With the study of adsorption in BEEF-vdW (on RPBE's structures), we obtain for the (101) surface of PrMgSn [Pnma] (slab: large) a BEEF-vdW ensemble uncertainty in the H adsorption energy of 0.12 eV.
With the study of adsorption in BEEF-vdW (on RPBE's structures), we obtain for the (001) surface of Co5Al4Ge [P4/mmm] a BEEF-vdW ensemble uncertainty in the H adsorption energy of 0.07 eV, a Bayesian error estimate for the CO adsorption energy (BEEF-vdW) of 0.16 eV and a BEEF-vdW ensemble uncertainty in the adsorption energy difference between H and CO of 0.12 eV.
With the study of adsorption in BEEF-vdW (on RPBE's structures), we obtain for the Ta4SiTe4 (100) surface [Pbam] a BEEF-vdW ensemble uncertainty in the H adsorption energy of 0.08 eV.
Calculations on the Y2Al3Si4 (101) surface [Cmce] (slab: large) with the study of adsorption in BEEF-vdW (on RPBE's structures) yield a BEEF-vdW ensemble uncertainty in the H adsorption energy of 0.09 eV, a BEEF-vdW ensemble uncertainty in the S adsorption energy of 0.17 eV and a σ_BEEF-vdW(ΔE_ads(H) − ΔE_ads(S)) of 0.15 eV.
Calculations on the (110) surface of Ni2RhS4 [Imma] with the study of adsorption in BEEF-vdW (on RPBE's structures) yield a BEEF-vdW ensemble uncertainty in the H adsorption energy of 0.08 eV, a BEEF-vdW ensemble uncertainty in the S adsorption energy of 0.08 eV and a σ_BEEF-vdW(ΔE_ads(H) − ΔE_ads(S)) of 0.06 eV.
Calculations on the (12-31) surface of Ta7Ru6B8 [P6/m] with the study of adsorption in BEEF-vdW (on RPBE's structures) yield a BEEF-vdW ensemble uncertainty in the H adsorption energy of 0.08 eV.
With the study of adsorption in BEEF-vdW (on RPBE's structures), we obtain for the TiNb5C5 (010) surface [C2/m] a BEEF-vdW ensemble uncertainty in the H adsorption energy of 0.08 eV, a Bayesian error estimate for the OH adsorption energy (BEEF-vdW) of 0.34 eV and a BEEF-vdW ensemble uncertainty in the adsorption energy difference between H and OH of 0.31 eV.
Calculations on the TiMoB2 (001) surface [Amm2] with the study of adsorption in BEEF-vdW (on RPBE's structures) yield a BEEF-vdW ensemble uncertainty in the H adsorption energy of 0.09 eV, a BEEF-vdW ensemble uncertainty in the Cl adsorption energy of 0.18 eV and a σ_BEEF-vdW(ΔE_ads(H) − ΔE_ads(Cl)) of 0.12 eV.
With the study of adsorption in BEEF-vdW (on RPBE's structures), we obtain for the Ni7Si (111) surface [Fm-3m] a BEEF-vdW ensemble uncertainty in the H adsorption energy of 0.08 eV, a BEEF-vdW ensemble uncertainty in the S adsorption energy of 0.18 eV and a σ_BEEF-vdW(ΔE_ads(H) − ΔE_ads(S)) of 0.14 eV.
With the study of adsorption in BEEF-vdW (on RPBE's structures), we obtain for the (01-11) surface of Mg2Pt2Ga [P-3m1] (slab: large) a BEEF-vdW ensemble uncertainty in the H adsorption energy of 0.12 eV, a Bayesian error estimate for the CO adsorption energy (BEEF-vdW) of 0.17 eV and a BEEF-vdW ensemble uncertainty in the adsorption energy difference between H and CO of 0.07 eV.
With the study of adsorption in BEEF-vdW (on RPBE's structures), we obtain for the Li2Pd3Cu3 (112) surface [Pmmm] a BEEF-vdW ensemble uncertainty in the H adsorption energy of 0.09 eV, a Bayesian error estimate for the CO adsorption energy (BEEF-vdW) of 0.19 eV and a BEEF-vdW ensemble uncertainty in the adsorption energy difference between H and CO of 0.15 eV.
Calculations on the TaPd12In3 (001) surface [P4/mmm] with the study of adsorption in BEEF-vdW (on RPBE's structures) yield a BEEF-vdW ensemble uncertainty in the H adsorption energy of 0.13 eV, a BEEF-vdW ensemble uncertainty in the S adsorption energy of 0.21 eV and a σ_BEEF-vdW(ΔE_ads(H) − ΔE_ads(S)) of 0.13 eV.
Calculations on the (100) surface of Ti6C3N2H [C2/m] with the study of adsorption in BEEF-vdW (on RPBE's structures) yield a BEEF-vdW ensemble uncertainty in the H adsorption energy of 0.12 eV.
Calculations on the Sr4Pd3Ge (001) surface [Amm2] (slab: large) with the study of adsorption in BEEF-vdW (on RPBE's structures) yield a BEEF-vdW ensemble uncertainty in the H adsorption energy of 0.11 eV, a Bayesian error estimate for the CO adsorption energy (BEEF-vdW) of 0.10 eV and a BEEF-vdW ensemble uncertainty in the adsorption energy difference between H and CO of 0.14 eV.
Calculations on the SrCu9Si4 (001) surface [I4/mcm] (slab: large) with the study of adsorption in BEEF-vdW (on RPBE's structures) yield a BEEF-vdW ensemble uncertainty in the H adsorption energy of 0.11 eV, a BEEF-vdW ensemble uncertainty in the S adsorption energy of 0.13 eV and a σ_BEEF-vdW(ΔE_ads(H) − ΔE_ads(S)) of 0.21 eV.
With the study of adsorption in BEEF-vdW (on RPBE's structures), we obtain for the Mg2Hg (210) surface [Pnma] a BEEF-vdW ensemble uncertainty in the H adsorption energy of 0.18 eV, a Bayesian error estimate for the CO adsorption energy (BEEF-vdW) of 0.11 eV and a BEEF-vdW ensemble uncertainty in the adsorption energy difference between H and CO of 0.16 eV.
With the study of adsorption in BEEF-vdW (on RPBE's structures), we obtain for the TiVC2 (10-14) surface [R-3m] a BEEF-vdW ensemble uncertainty in the H adsorption energy of 0.10 eV, a Bayesian error estimate for the OH adsorption energy (BEEF-vdW) of 0.31 eV and a BEEF-vdW ensemble uncertainty in the adsorption energy difference between H and OH of 0.34 eV.
With the study of adsorption in BEEF-vdW (on RPBE's structures), we obtain for the HfTaBe4 (0001) surface [P6/mmm] a BEEF-vdW ensemble uncertainty in the H adsorption energy of 0.10 eV.
With the study of adsorption in BEEF-vdW (on RPBE's structures), we obtain for the L12 LaPd3 (111) surface [Pm-3m] (slab: large) a BEEF-vdW ensemble uncertainty in the H adsorption energy of 0.11 eV, a BEEF-vdW ensemble uncertainty in the S adsorption energy of 0.27 eV and a σ_BEEF-vdW(ΔE_ads(H) − ΔE_ads(S)) of 0.20 eV.
Calculations on the Mg2Au (210) surface [Pnma] with the study of adsorption in BEEF-vdW (on RPBE's structures) yield a BEEF-vdW ensemble uncertainty in the H adsorption energy of 0.17 eV, a Bayesian error estimate for the CO adsorption energy (BEEF-vdW) of 0.12 eV and a BEEF-vdW ensemble uncertainty in the adsorption energy difference between H and CO of 0.13 eV.
Calculations on the Ho3Pd7Si4 (112) surface [C2/m] with the study of adsorption in BEEF-vdW (on RPBE's structures) yield a BEEF-vdW ensemble uncertainty in the H adsorption energy of 0.06 eV, a BEEF-vdW ensemble uncertainty in the O adsorption energy of 0.29 eV and a σ_BEEF-vdW(ΔE_ads(H) − ΔE_ads(O)) of 0.30 eV.
Calculations on the Ho2Ni3Ga5 (132) surface [Cmc2_1] with the study of adsorption in BEEF-vdW (on RPBE's structures) yield a BEEF-vdW ensemble uncertainty in the H adsorption energy of 0.09 eV, a Bayesian error estimate for the CO adsorption energy (BEEF-vdW) of 0.11 eV and a BEEF-vdW ensemble uncertainty in the adsorption energy difference between H and CO of 0.09 eV.
With the study of adsorption in BEEF-vdW (on RPBE's structures), we obtain for the (0001) facet of Hf2Se (dihafnium selenide) [P6_3/mmc] a BEEF-vdW ensemble uncertainty in the H adsorption energy of 0.07 eV.
With the study of adsorption in BEEF-vdW (on RPBE's structures), we obtain for the Ni3Ga7 (111) surface [Im-3m] a BEEF-vdW ensemble uncertainty in the H adsorption energy of 0.09 eV, a Bayesian error estimate for the CO adsorption energy (BEEF-vdW) of 0.11 eV and a BEEF-vdW ensemble uncertainty in the adsorption energy difference between H and CO of 0.09 eV.